DFT results

[DFT (PBEsol)] Gd2MnFe2 intermetallic [Immm], at 7.5 GPa: longest Gd bond length in the first coordination shell = 3.223 Å, volumetric change = -5.893 %